When P63mc 4H-SiC with 2.78% Te occupancy of the Si sublattice (1.3×10²¹ cm⁻³) (periodically repeated neutral dopants, k site coordinated by 4 C, r2SCAN lattice constants of the pristine host, site symmetry m, no SOC) is calculated with DFT (r2SCAN) (remark: not checked against measurements; another form is close in energy, and other methods may prefer it; one dopant per cell can't show mixed charge states), the number of free carriers per dopant atom in the host bands is 0.00. We ran HSE06 on r²SCAN geometries on R3m-phase InGaZnO4 doped on the Zn site at Ca/(Ca + Zn) = 25 at.% (3.1×10²¹ Ca atoms/cm³) (crystalline, Ga and Zn in distinct layers, ordered neutral dopants, lattice constants fixed at pristine r2SCAN values, SOC neglected) (remark: not checked against measurements) and found that its number of free carriers per dopant atom in the host bands is 0.00, its theoretical forbidden energy gap of the dopant-free host is 2.996 eV and its theoretical HOMO–LUMO gap of the doped supercell over the sampled k-points is 3.373 eV. When InGaZnO4 (R3m) with [Al_In] = 7.7×10²⁰ cm⁻³ (6.25% of all In sites) (crystalline, Ga and Zn in distinct layers, ordered neutral dopants, lattice constants fixed at pristine r2SCAN values, SOC neglected) is calculated with LAK on r²SCAN geometries (remark: not checked against measurements), the number of free carriers per dopant atom in the host bands is 0.00. When InAs (F-43m) with Bi on 6.25% of the As sites (1.1×10²¹ cm⁻³) (periodic array of neutral dopants, at the undoped r2SCAN+rVV10 lattice, no spin-orbit coupling) is calculated with LAK on r²SCAN geometries (remark: not checked against measurements), the number of free carriers per dopant atom in the host bands is 0.00. When ZnO:Cd (P63mc, [Cd] = 1.2×10²¹ cm⁻³, 2.78% of Zn sites) (without spin-orbit coupling, periodic arrangement of neutral dopant atoms, undoped bulk r2SCAN cell dimensions) is calculated with LAK on r²SCAN geometries (remark: not checked against measurements), the number of free carriers per dopant atom in the host bands is 0.00. When InAs (F-43m) with Bi on 3.12% of the As sites (5.6×10²⁰ cm⁻³) (periodic array of neutral dopants, at the undoped r2SCAN+rVV10 lattice, no spin-orbit coupling) is calculated with DFT (r2SCAN) (remark: not checked against measurements), the number of free carriers per dopant atom in the host bands is 0.00. We ran LAK on r²SCAN geometries on the monoclinic β polymorph of Ga2O3 (C2/m) with O-site S doping (site fraction 5.56%, dopant density 3.2×10²¹/cm³) (periodic array of neutral dopants, site beside 3 Ga (1 of them tetrahedral), at the undoped r2SCAN lattice, no spin-orbit coupling) (remark: not checked against measurements) and found that its number of free carriers per dopant atom in the host bands is 0.00. When SnO2 (P42/mnm) with Ge on 4.17% of the Sn sites (1.1×10²¹ cm⁻³) (periodic array of neutral dopants, at the undoped r2SCAN lattice, no spin-orbit coupling) is calculated with LAK on r²SCAN geometries (remark: not checked against measurements), the number of free carriers per dopant atom in the host bands is 0.00. We ran DFT (r2SCAN) on In2O3 (cubic, Ia-3) with a substitutional Y content of 9.5×10²⁰/cm³ (3.12% of In lattice sites) (neutral dopant in a periodic supercell, site coordinated by 6 O, undoped r2SCAN lattice parameters, site symmetry 2, without SOC) (remark: not checked against measurements; another form is close in energy, and other methods may prefer it) and found that its number of free carriers per dopant atom in the host bands is 0.00. We ran LAK on r²SCAN geometries on carbon-doped SiGe (F-43m) with a dopant concentration of 3.7×10²⁰ atoms/cm³ (1.56% of the germanium replaced) (chemically ordered alloy, periodic neutral impurities, r2SCAN lattice of the undoped host, spin-orbit coupling neglected) (remark: not checked against measurements) and found that its number of free carriers per dopant atom in the host bands is 0.00. When InAs (F-43m) with Sc on 6.25% of the In sites (1.1×10²¹ cm⁻³) (periodic array of neutral dopants, at the undoped r2SCAN+rVV10 lattice, no spin-orbit coupling) is calculated with TASK on r²SCAN geometries (remark: not checked against measurements), the number of free carriers per dopant atom in the host bands is 0.00. We ran DFT (r2SCAN) on the P-4m2 phase of Si3Ge with carbon substituted for 2.08% of its silicon atoms (7.5×10²⁰ dopants per cm³) (ordered alloy, periodic array of neutral dopants, site beside 4 Si, at the undoped r2SCAN lattice, site symmetry -42m, no spin-orbit coupling) (remark: not checked against measurements; another form is close in energy, and other methods may prefer it) and found that its number of free carriers per dopant atom in the host bands is 0.00.